ScPd₄Ag₃ (I4/mmm) was studied in r2SCAN, where its average Bader volume per Sc atom equals 10.0 Å³, its average Bader volume per Pd atom equals 17.7 Å³ and its average Bader volume per Ag atom equals 16.3 Å³.
Within r2SCAN+U, YVO₃ (C2/c) is found to have an electron effective mass of 15.00 m_0.
Within r2SCAN, La2Ag3Al (Cm) is found to have a bare Drude plasma energy of 2.83 eV, an unscreened plasma energy (minimum over polarisation directions) of 2.35 eV, a first (lowest) plasmon energy of 11.06 eV, a −ε′/ε″ (633 nm) of 0.50, a solar absorptance of an opaque sample of 37 % and a visible light transmittance of a 10 nm film of 34 %.
Within r2SCAN, InGa3Al (C2/m) is found to have a ρλ figure of merit along the worst transport axis of 14.2 ×10⁻¹⁶ Ω m².
Ag₂(PF₆)F₂ (P3̄m1) was studied in r2SCAN, where its magnetic moment equals 0.00 Bohr magnetons per atom.
La₅Ge₂Sb (I4/mcm) was studied in r2SCAN, where its N(EF) with SOC equals 0.77 per eV per atom.
Within r2SCAN+rVV10, BaSr3Pt (Cmc21) is found to have a N(EF) with SOC of 0.67 per eV per atom.
Within r2SCAN, Y₃Pd₂Au (Cmmm) is found to have a N(EF) with SOC of 0.62 per eV per atom.
Sc₂HfPd₃ (Cmmm) was studied in r2SCAN, where its plasma frequency ωp equals 5.34 eV, its rms electron group velocity at EF equals 5.26 ×10⁵ m/s, its ρ0λ product equals 9.71 ×10⁻¹⁶ Ω m², its lowest Drude plasma frequency equals 4.70 eV, its maximum plasma frequency equals 5.81 eV and its ρ0λ along the best axis equals 8.81 ×10⁻¹⁶ Ω m².
Ag3Ni2RhO6 (C2/m) was studied in HSE06, where its maximum absolute site-projected moment within Ni spheres equals 1.51 μ_B and its maximum absolute site-projected moment within Rh spheres equals 0.61 μ_B.
BaCuInF₇ (C2/c) was studied in r2SCAN+U, where its magnitude of e²qQ/h at the Cu site equals 94.1 MHz, its highest-frequency Cu NQR line equals 47.9 MHz, its Vzz(In) equals 13.9 ×10²¹ V/m², its EFG asymmetry parameter η at the In site equals 0.69, its magnitude of e²qQ/h at the In site equals 260 MHz and its highest-frequency In NQR line equals 41.6 MHz.
Within r2SCAN shifted to the HSE06 gap, SrNi4P6 (C2/c) is found to have a computed E_onset − Eg of 0.10 eV, a direct optical absorption onset E_onset at 10 μm⁻¹ of 1.20 eV, an α_dir(589 nm) of 51 per μm and an ideal solar conversion efficiency of a 0.5 micron thick PV cell without phonon-assisted absorption of 18.2 %.
Within r2SCAN, Sr₂Pt₆GaGe (C2/m) is found to have a Re(ε) at 633 nm of 1.6 and an imaginary part of the relative permittivity at 633 nm of 19.
Within r2SCAN, W₂SiP (P4mm) is found to have a ΔEf of -0.25 eV atom⁻¹.
Y₂Ir₃Si₅ (Ibam) was studied in r2SCAN, where its σ_abs/V for a small spherical nanoparticle in water at λ = 400–700 nm equals 14 μm²/μm³ and its σ_abs/V for a small spherical nanoparticle in water at λ = 700–1350 nm equals 7.1 μm²/μm³.
Within r2SCAN+U, Cr₃Ti₃Nb₂O₁₆ (P1) is found to have a G-modulus of 61.5 GPa, a Young's modulus of 158 GPa, a Poisson's ratio ν of 0.28, a ρ of 4.44 g/cm3, a modulus of hydrostatic compression of 119 GPa and a universal anisotropy index A^U of 0.57.